First-principles data

When the gas-phase ion-pair formation e⁻ + ZnMe(OiPr) → ZnMe⁻ + OiPr⁺ (rearranged) + e⁻ is calculated with r2SCAN-D4//ωB97X-D3(BJ) (remark: not checked against measurements), the thermochemical threshold at 0 K is 8.61 eV. When the reaction Al(CH3)2* + TaCl5* → Al(CH3)2Cl* + TaCl4* on the Al-terminated Al3Ta(110) surface is calculated with rev-vdW-DF2 (remark: this method puts whole depositions too far uphill; the program warned about an electronic state), the ΔEr (each adsorbed species calculated separately) is -1.38 eV. We ran r2SCAN on a Ga atom (with a share of the trapped electrons; neighbours O at 1.87, 1.89 and 1.94 Å; nearest metal In at 2.65 Å; 4.68 Å from the defect) at interstitial H (charge -1; as a hydroxyl; nearest metals Ga at 2.3 Å, In at 2.5 Å, In at 2.7 Å, In at 2.9 Å and Zn at 3.2 Å) in amorphous multicomponent oxide with In, Ga and Zn cations in a mole ratio of 2:2:1 (remark: such values missed their lab check; a learned potential made the glass; metals trap two of the electrons, and in HSE06 such forms are almost never as stable as charge +1) and found that its nuclear quadrupole coupling constant C_Q of ⁷¹Ga is -16.5 MHz and its asymmetry parameter η of the electric field gradient tensor is 0.76. When an O atom (neighbours Ga at 2.00 Å (which has 5 O), In at 2.09 Å (5 O), In at 2.14 Å (6 O), In at 2.18 Å (5 O)) in amorphous indium gallium oxide with an atomic In:Ga ratio of 3:1 (quenched structure 1, no defects, broadening of 1 eV, energy axis shifted so the ZnO peak matches experiment) is calculated with r2SCAN with a full core hole (remark: not checked against measurements; a learned potential made the glass), the O K-edge absorption cross section at the 1st of 3 peaks is 0.87 Mb, the O K-edge absorption cross section at the 2nd of 3 peaks is 0.70 Mb and the O K-edge absorption cross section at the 3rd of 3 peaks is 0.78 Mb. We ran r2SCAN+rVV10//rev-vdW-DF2 on the reaction HMe-amd* → Me-amd* + H* on Si-terminated CoSi2(111) (HMe-amd: N,N'-dimethylacetamidine, Me-amd: N,N'-dimethylacetamidinate) (remark: the same calculation in rev-vdW-DF2 missed its lab check) and found that its forward activation barrier from the adsorbed reactant is 0.74 eV and its transition-state energy relative to the gas-phase reactant is -1.00 eV. When the reaction CH2CH2CHC* → CHCH2CHC* + H* on Ir(211) is calculated with harmonic transition-state theory on optB88-vdW//rev-vdW-DF2 (remark: the same calculation in rev-vdW-DF2 missed its lab check on barriers), the log₁₀ of the forward rate constant kf (s⁻¹) at 200 °C is 9.5, the log₁₀ of the forward rate constant kf (s⁻¹) at 300 °C is 10.1, the log₁₀ of the forward rate constant kf (s⁻¹) at 400 °C is 10.5 and the log10 of the reverse rate constant in s⁻¹ at 300 °C, per site at unit coverages is 6.8. We ran a collision-limit estimate on ωB97M(2)//PBE0-D3(BJ) on the gas-phase reaction CF2 → CF + F (remark: not checked against measurements) and found that its log10 of the upper-bound first-order rate constant (s⁻¹) in the high-pressure limit at 200 °C is -40.1, its log10 of the upper-bound first-order rate constant (s⁻¹) in the high-pressure limit at 300 °C is -30.1 and its log10 of the upper-bound first-order rate constant (s⁻¹) in the high-pressure limit at 400 °C is -23.1. When an F atom (bonded to 3 Co of the surface; one of 2 alike) of reacted F2 (split into 2 × F (on Co)) on clean Co(0001) (surface coverage 1.19 nm⁻²) is calculated with r2SCAN ΔSCF on r2SCAN+rVV10 geometries (remark: not checked against measurements; other products may be lower), the F 1s core-level shift vs. F-bonded F in gaseous F2 (adsorbate-free surface work function added to the binding energy) is -7.99 eV, the initial-state contribution to the F 1s core-level shift relative to F bonded to F in gas-phase F2 (work function of the adsorbate-free surface added) is -3.06 eV and the final-state part of ΔBE(F 1s) vs. F bonded to F in F2(g) (work function Φ of the adsorbate-free surface added) is -4.93 eV.